{"formula": "orthorhombic Li2SiS3", "sg": "Cmc2_1, no. 36", "xc": "DFT (r2SCAN)", "G [GPa]": 19, "Young's modulus (Y) [GPa]": 49}
{"formula": "CuScO3", "sg": "Pnma", "xc": "r2SCAN+U", "G [GPa]": 87, "Young's modulus (Y) [GPa]": 228}
{"formula": "LiSm3SnSe3S4", "sg": "P63", "xc": "DFT (r2SCAN)", "G [GPa]": 29, "Young's modulus (Y) [GPa]": 74}
{"formula": "monoclinic SrAg6Al4Ge2O12", "sg": "C2/m, no. 12", "xc": "DFT (r2SCAN)", "G [GPa]": 63, "Young's modulus (Y) [GPa]": 162}
{"formula": "A15 Nb3Si", "xc": "DFT (r2SCAN)", "G [GPa]": 79, "Young's modulus (Y) [GPa]": 208}
{"formula": "hexagonal Zr2Mo2SiC3", "sg": "P6_3/mmc, no. 194", "xc": "DFT-PBEsol", "G [GPa]": 155, "Young's modulus (Y) [GPa]": 385}
{"formula": "monoclinic NaAgSnS3", "sg": "Cc, no. 9", "xc": "DFT (r2SCAN)", "G [GPa]": 9, "Young's modulus (Y) [GPa]": 25}
{"formula": "hexagonal Zr5Al3C", "sg": "P6_3/mcm, no. 193", "xc": "DFT (r2SCAN)", "G [GPa]": 69, "Young's modulus (Y) [GPa]": 171}
{"formula": "orthorhombic OF2", "sg": "Imm2, no. 44", "xc": "r2SCAN+rVV10", "G [GPa]": 4, "Young's modulus (Y) [GPa]": 10}
{"formula": "tetragonal CaCo2Si2", "sg": "I4/mmm, no. 139", "xc": "DFT (r2SCAN)", "G [GPa]": 90, "Young's modulus (Y) [GPa]": 217}
{"formula": "tetragonal Y3AlSi5", "sg": "I4_1md, no. 109", "xc": "DFT-PBEsol", "G [GPa]": 32, "Young's modulus (Y) [GPa]": 87}
{"formula": "rhombohedral Hf5B2CTe2", "sg": "R-3m, no. 166", "xc": "DFT (r2SCAN)", "G [GPa]": 90, "Young's modulus (Y) [GPa]": 224}
{"formula": "tetragonal Cu5NiGa2S8", "sg": "I-4m2, no. 119", "xc": "DFT (r2SCAN)", "G [GPa]": 25, "Young's modulus (Y) [GPa]": 68}
{"formula": "monoclinic Cu3CoAl2O6", "sg": "C2/m, no. 12", "xc": "DFT (r2SCAN)", "G [GPa]": 85, "Young's modulus (Y) [GPa]": 223}
{"formula": "monoclinic Zr2Mo2C3", "sg": "C2/m, no. 12", "xc": "DFT (r2SCAN)", "G [GPa]": 116, "Young's modulus (Y) [GPa]": 294}
{"formula": "Pb5SnTe6", "sg": "P-3m1", "xc": "vdW-DF-cx", "G [GPa]": 27.1, "Young's modulus (Y) [GPa]": 67.5}
{"formula": "triclinic FeWO3N", "sg": "P-1, no. 2", "xc": "r2SCAN+U", "G [GPa]": 92, "Young's modulus (Y) [GPa]": 240}
{"formula": "orthorhombic Sn2Se3", "sg": "Pnma, no. 62", "xc": "r2SCAN+rVV10", "G [GPa]": 15, "Young's modulus (Y) [GPa]": 39}
{"formula": "monoclinic In2SnTa2O6", "sg": "C2/m, no. 12", "xc": "r2SCAN+rVV10", "G [GPa]": 33, "Young's modulus (Y) [GPa]": 89}
{"formula": "TiRuSi", "sg": "Pnma", "xc": "DFT (r2SCAN)", "G [GPa]": 83, "Young's modulus (Y) [GPa]": 220}
{"formula": "HfZrCl8", "sg": "C2", "xc": "r2SCAN+rVV10", "G [GPa]": 10, "Young's modulus (Y) [GPa]": 26}
{"formula": "orthorhombic Y5Si2Sb2", "sg": "Cmce, no. 64", "xc": "DFT (r2SCAN)", "G [GPa]": 39, "Young's modulus (Y) [GPa]": 96}
{"formula": "orthorhombic MgIn2GeP4", "sg": "Pmn2_1, no. 31", "xc": "DFT (r2SCAN)", "G [GPa]": 34, "Young's modulus (Y) [GPa]": 89}
{"formula": "orthorhombic CrV2O4", "sg": "Imma, no. 74", "xc": "r2SCAN+U", "G [GPa]": 63, "Young's modulus (Y) [GPa]": 170}
{"formula": "ZrTiNb2O6N2", "sg": "P-1", "xc": "DFT (r2SCAN)", "G [GPa]": 90, "Young's modulus (Y) [GPa]": 235}
{"formula": "monoclinic Sr3UO6", "sg": "P2_1/c, no. 14", "xc": "r2SCAN+U", "G [GPa]": 45, "Young's modulus (Y) [GPa]": 118}
{"formula": "cubic In3O4", "sg": "Fd-3m, no. 227", "xc": "r2SCAN+rVV10", "G [GPa]": 35, "Young's modulus (Y) [GPa]": 97}
{"formula": "Be2Ga2SnO7", "sg": "Cmc21", "xc": "DFT (r2SCAN)", "G [GPa]": 72, "Young's modulus (Y) [GPa]": 190}
{"formula": "tetragonal Ca3VO4", "sg": "I4/mmm, no. 139", "xc": "r2SCAN+U", "G [GPa]": 87, "Young's modulus (Y) [GPa]": 214}
{"formula": "rhombohedral ZnBeTe2", "sg": "R3m, no. 160", "xc": "r2SCAN+rVV10", "G [GPa]": 32, "Young's modulus (Y) [GPa]": 80}
{"formula": "orthorhombic PdSeS", "sg": "Pca2_1, no. 29", "xc": "r2SCAN+rVV10", "G [GPa]": 23, "Young's modulus (Y) [GPa]": 60}
{"formula": "triclinic Ga2Al3BiSb3As", "sg": "P1, no. 1", "xc": "DFT (r2SCAN)", "G [GPa]": 34, "Young's modulus (Y) [GPa]": 85}